First-principles data

r2SCAN + SOC predicts that negative charge carriers (e⁻) in KYGeS₄ (P2₁) has a Seebeck coefficient at 900 K and a carrier concentration of 1e+18 cm⁻³ of -725 μV/K, a Seebeck coefficient at 900 K and a carrier concentration of 1e+19 cm⁻³ of -527 μV/K, a Seebeck coefficient at 900 K and a carrier concentration of 1e+20 cm⁻³ of -329 μV/K and a Seebeck coefficient at 900 K and a carrier concentration of 1e+21 cm⁻³ of -130 μV/K. HSE06 + SOC gives negative charge carriers (e⁻) in Bi₂GeSe₄ (R3̄m) a Seebeck coefficient at 900 K and a carrier concentration of 1e+18 cm⁻³ of -21 μV/K, a Seebeck coefficient at 900 K and a carrier concentration of 1e+19 cm⁻³ of -195 μV/K and a Seebeck coefficient at 900 K and a carrier concentration of 1e+20 cm⁻³ of -134 μV/K. HSE06 + SOC gives p-type transport in molybdenum(IV) telluride (P6̄m2) a Seebeck coefficient at 900 K and a carrier concentration of 1e+18 cm⁻³ of 624 μV/K, a Seebeck coefficient at 900 K and a carrier concentration of 1e+19 cm⁻³ of 457 μV/K, a Seebeck coefficient at 900 K and a carrier concentration of 1e+20 cm⁻³ of 266 μV/K and a Seebeck coefficient at 900 K and a carrier concentration of 1e+21 cm⁻³ of 124 μV/K. r2SCAN + SOC predicts that negative charge carriers (e⁻) in Sn₃S₄ (C2/m) (remark: The undoped crystal's own electrons and holes change the coefficient by 10 μV/K or more up to 10¹⁸ per cm³ at 600 K and up to 10¹⁹ at 900 K, and the second set's often at heavier doping and lower temperature too. Those values hang on the gap, and on giving electrons and holes the same relaxation time. r2SCAN usually makes a gap too narrow. HSE06 gives these bands a gap of 0.73 eV) has a Seebeck coefficient at 900 K and a carrier concentration of 1e+18 cm⁻³ of -186 μV/K, a Seebeck coefficient at 900 K and a carrier concentration of 1e+19 cm⁻³ of -325 μV/K, a Seebeck coefficient at 900 K and a carrier concentration of 1e+20 cm⁻³ of -216 μV/K and a Seebeck coefficient at 900 K and a carrier concentration of 1e+21 cm⁻³ of -123 μV/K. HSE06 + SOC gives electrons in Ba3Ge6O9N4 (P3) a Seebeck coefficient at 900 K and a carrier concentration of 1e+18 cm⁻³ of -519 μV/K, a Seebeck coefficient at 900 K and a carrier concentration of 1e+19 cm⁻³ of -323 μV/K and a Seebeck coefficient at 900 K and a carrier concentration of 1e+20 cm⁻³ of -144 μV/K. HSE06 + SOC predicts that p-type transport in ZnBeSe₂ (Pmn2₁) has a Seebeck coefficient at 900 K and a carrier concentration of 1e+18 cm⁻³ of 613 μV/K, a Seebeck coefficient at 900 K and a carrier concentration of 1e+19 cm⁻³ of 416 μV/K, a Seebeck coefficient at 900 K and a carrier concentration of 1e+20 cm⁻³ of 231 μV/K and a Seebeck coefficient at 900 K and a carrier concentration of 1e+21 cm⁻³ of 97 μV/K. r2SCAN + SOC gives p-type transport in BaInAlF₆ (P3m1) a Seebeck coefficient at 900 K and a carrier concentration of 1e+18 cm⁻³ of 817 μV/K, a Seebeck coefficient at 900 K and a carrier concentration of 1e+19 cm⁻³ of 618 μV/K, a Seebeck coefficient at 900 K and a carrier concentration of 1e+20 cm⁻³ of 420 μV/K and a Seebeck coefficient at 900 K and a carrier concentration of 1e+21 cm⁻³ of 221 μV/K. HSE06 + SOC gives negative charge carriers (e⁻) in La₆UO₁₂ (R3̄) (remark: The electrons are so heavy that they may hop rather than move in bands, which the calculation assumes) a Seebeck coefficient at 900 K and a carrier concentration of 1e+18 cm⁻³ of -752 μV/K, a Seebeck coefficient at 900 K and a carrier concentration of 1e+19 cm⁻³ of -553 μV/K, a Seebeck coefficient at 900 K and a carrier concentration of 1e+20 cm⁻³ of -354 μV/K and a Seebeck coefficient at 900 K and a carrier concentration of 1e+21 cm⁻³ of -142 μV/K. HSE06 + SOC predicts that negative charge carriers (e⁻) in BaSrS₂ (R3̄m) has a Seebeck coefficient at 900 K and a carrier concentration of 1e+18 cm⁻³ of -641 μV/K, a Seebeck coefficient at 900 K and a carrier concentration of 1e+19 cm⁻³ of -443 μV/K, a Seebeck coefficient at 900 K and a carrier concentration of 1e+20 cm⁻³ of -250 μV/K and a Seebeck coefficient at 900 K and a carrier concentration of 1e+21 cm⁻³ of -91 μV/K. r2SCAN + SOC predicts that electrons in TaPtAl (F-43m) (remark: The undoped crystal's own electrons and holes change the coefficient by 10 μV/K or more up to 10¹⁹ per cm³ at 900 K, and the second set's often at heavier doping and lower temperature too. Those values hang on the gap, and on giving electrons and holes the same relaxation time. HSE06 gives these bands a gap of 1.12 eV) has a Seebeck coefficient at 900 K and a carrier concentration of 1e+18 cm⁻³ of -210 μV/K, a Seebeck coefficient at 900 K and a carrier concentration of 1e+19 cm⁻³ of -357 μV/K, a Seebeck coefficient at 900 K and a carrier concentration of 1e+20 cm⁻³ of -193 μV/K and a Seebeck coefficient at 900 K and a carrier concentration of 1e+21 cm⁻³ of -72 μV/K. r2SCAN + SOC gives negative charge carriers (e⁻) in Ag₅(PO₄)Se (P4/nmm) (remark: The undoped crystal's own electrons and holes change the coefficient by 10 μV/K or more up to 10¹⁸ per cm³ at 600 K and up to 10¹⁹ at 900 K, and the second set's often at heavier doping and lower temperature too. Those values hang on the gap, and on giving electrons and holes the same relaxation time. r2SCAN usually makes a gap too narrow. HSE06 gives these bands a gap of 1.34 eV) a Seebeck coefficient at 900 K and a carrier concentration of 1e+18 cm⁻³ of -177 μV/K, a Seebeck coefficient at 900 K and a carrier concentration of 1e+19 cm⁻³ of -277 μV/K and a Seebeck coefficient at 900 K and a carrier concentration of 1e+20 cm⁻³ of -130 μV/K. r2SCAN + SOC gives negative charge carriers (e⁻) in CsS₃ (P1̄) a Seebeck coefficient at 900 K and a carrier concentration of 1e+18 cm⁻³ of -726 μV/K, a Seebeck coefficient at 900 K and a carrier concentration of 1e+19 cm⁻³ of -528 μV/K, a Seebeck coefficient at 900 K and a carrier concentration of 1e+20 cm⁻³ of -331 μV/K and a Seebeck coefficient at 900 K and a carrier concentration of 1e+21 cm⁻³ of -149 μV/K.